1. amorphous InGaZnO₄ bearing 6.9 OH per nm², with adsorbed CO, molecular adsorption, coverage 0.86 nm⁻²: ωB97M-V//r2SCAN+rVV10 (remark: not checked against measurements; one small patch, and a learned potential made the glass; the surface is metastable, as it has a lower form; at best metastable, as a reacted form is lower in r2SCAN+rVV10; a bond of the surface opens) adsorption energy (negative if bound) -0.12 eV
2. benzene adsorbed on hydroxylated monoclinic ZrO2(-111), with 4.5 bridging OH per nm², molecular adsorption, coverage 0.75 nm⁻²: rev-vdW-DF2//r2SCAN+rVV10 (remark: not checked against measurements) adsorption energy (negative if bound) -0.63 eV
3. SiH2(NMe2)2 adsorbed on bare monoclinic HfO2(-111), molecular adsorption, coverage 0.76 nm⁻²: r2SCAN+rVV10 (remark: not checked against measurements) adsorption energy (negative if bound) -2.37 eV
4. Ti(NMe2)4 adsorbed on Ir(111), with a quarter layer of O in fcc hollows (2×2), molecular adsorption, coverage 0.98 nm⁻²: r2SCAN+rVV10 (remark: not checked against measurements; partly dissociated, with a bond stretched by over 18%) adsorption energy (negative if bound) -3.12 eV
5. CH₃NH₂ bound to the Si-terminated (210) face of TiSi (unit cell with b < c < a): r2SCAN+rVV10//rev-vdW-DF2 (remark: the same calculation in rev-vdW-DF2 missed its lab check) adsorption energy (negative if bound) -1.47 eV, formation energy (against CH4(g), NH3(g) and H2(g)) -0.32 eV
6. SiH₂ on fluorinated α-Al₂O₃(0001) with 15.3 bridging F/nm², molecular adsorption, coverage 0.73 nm⁻²: RPBE-D3//r2SCAN+rVV10 (remark: not checked against measurements; at best metastable, as a reacted form is lower in r2SCAN+rVV10) adsorption energy (negative if bound) -0.26 eV
7. Ti(OiPr)4 adsorbed on β-Si3N4(0001) with 6.0 F and 6.0 NH per nm², molecular adsorption, coverage 0.67 nm⁻²: rev-vdW-DF2//r2SCAN+rVV10 (remark: not checked against measurements) adsorption energy (negative if bound) -0.89 eV
8. CH₂NH on Mo(321): r2SCAN+rVV10//rev-vdW-DF2 (remark: the same calculation in rev-vdW-DF2 missed its lab check) adsorption energy (negative if bound) -2.97 eV, formation energy (against CH4(g), NH3(g) and H2(g)) -0.28 eV